{"compound": "a-Si3N4 with 4.3 NH2/nm² and 4.3 NH/nm²", "system": "tetrakis(dimethylamido)hafnium adsorbed on a full inhibitor layer of methanesulfonic acid (bound by MeSO3H + NH2* → CH3SO3* + NH3; 3.4 per nm²), 1.16 nm² surface unit cell", "method": "ωB97M-V//r2SCAN+rVV10", "remark": "not checked against measurements; one patch of a glass that a learned potential made; the slab has a lower form", "molecular E_ads, negative for exothermic adsorption [eV]": -0.95}
{"compound": "methylated a-SiO2 slab modeling SiOCH, bearing 2.8 Si-CH3 groups and 1.4 OH groups per nm²", "system": "RuO4 adsorbed on a full inhibitor layer of (dimethylamino)trimethylsilane (bound by SiMe3(NMe2) + H* → SiC3H9* + C2H7N; 0.7 per nm²), 1.45 nm² surface unit cell", "method": "r2SCAN+rVV10", "remark": "not checked against measurements; one patch of a glass that a learned potential made; the slab may have a lower form", "molecular E_ads, negative for exothermic adsorption [eV]": -0.60}
{"compound": "clean (100)-oriented TiN surface", "system": "(1-ethyl-1,4-cyclohexadiene)(ethylbenzene)ruthenium adsorbed on a full inhibitor layer of butanethiol (bound by BuSH → C4H9S* + ½ H2; 5.6 per nm²), less one molecule per cell,, 1.78 nm² surface unit cell", "method": "r2SCAN+rVV10", "remark": "not checked against measurements; the reference layer relaxed to a lower form", "molecular E_ads, negative for exothermic adsorption [eV]": -0.63}
{"compound": "bare W(110)", "system": "tricarbonyl(trimethylenemethane)ruthenium adsorbed, 1.13 nm² cell", "method": "optB88-vdW//r2SCAN+rVV10", "remark": "not checked against measurements; the adsorbed molecule has a nearly broken bond", "molecular E_ads, negative for exothermic adsorption [eV]": -4.94}
{"compound": "amorphous TiO2 film surface with an areal OH density of 4.1/nm²", "system": "tricarbonyl(trimethylenemethane)ruthenium adsorbed on a full inhibitor layer of butanethiol (bound by BuSH + OH* → C4H9S* + H2O; 2.7 per nm²), less one molecule per cell,, 1.46 nm² surface unit cell", "method": "rev-vdW-DF2//r2SCAN+rVV10", "remark": "not checked against measurements; one patch of a glass that a learned potential made", "molecular E_ads, negative for exothermic adsorption [eV]": -0.53}
{"compound": "clean Ru(0001)", "system": "MoO2Cl2 adsorbed on a full inhibitor layer of trimethoxy(propyl)silane (bound by Si(nPr)(OMe)3 → SiC6H15O3* + ½ H2; 1.9 per nm²), less one molecule per cell,, 1.57 nm² surface unit cell", "method": "r2SCAN+rVV10", "remark": "not checked against measurements", "molecular E_ads, negative for exothermic adsorption [eV]": -3.42}
{"compound": "amorphous Al2O3 film surface with an areal OH density of 7.2/nm²", "system": "tetrakis(dimethylamido)hafnium adsorbed on a full inhibitor layer of bis(dimethylamino)dimethylsilane (bound by SiMe2(NMe2)2 + H* → SiC4H12N* + C2H7N; 1.8 per nm²), less one molecule per cell,, 1.11 nm² surface unit cell", "method": "rev-vdW-DF2//r2SCAN+rVV10", "remark": "not checked against measurements; crowded by its periodic images; one patch of a glass that a learned potential made; the slab has a lower form", "molecular E_ads, negative for exothermic adsorption [eV]": -1.27}
{"compound": "clean Mo(110)", "system": "H2 adsorbed, 1.12 nm² surface unit cell", "method": "rev-vdW-DF2//r2SCAN+rVV10", "remark": "this method missed its lab check on desorption", "molecular E_ads, negative for exothermic adsorption [eV]": -0.40}
{"compound": "amorphous HfO2 with 6.7 OH per nm²", "system": "tetrakis(ethylmethylamido)hafnium adsorbed on a full inhibitor layer of (dimethylamino)trimethylsilane (bound by SiMe3(NMe2) + H* → SiC3H9* + C2H7N; 2.5 per nm²), 1.19 nm² cell", "method": "rev-vdW-DF2//r2SCAN+rVV10", "remark": "not checked against measurements; one patch of a glass that a learned potential made", "molecular E_ads, negative for exothermic adsorption [eV]": -0.81}
{"compound": "model native oxide of W: a-WO3, 4.1 OH nm⁻²", "system": "MoCl5 adsorbed on a full inhibitor layer of butylphosphonic acid (bound by BuPO3H2 + OH* → PC4H10O3* + H2O; 1.4 per nm²), 1.46 nm² surface unit cell", "method": "r2SCAN+rVV10", "remark": "not checked against measurements; one patch of a glass that a learned potential made", "molecular E_ads, negative for exothermic adsorption [eV]": -0.96}
{"compound": "clean Cu(111)", "system": "bis(ethylcyclopentadienyl)ruthenium adsorbed on a full inhibitor layer of ethanol (bound by EtOH → C2H5O* + ½ H2; 4.7 per nm²), 1.48 nm² surface unit cell", "method": "optB88-vdW//r2SCAN+rVV10", "remark": "not checked against measurements", "molecular E_ads, negative for exothermic adsorption [eV]": -0.75}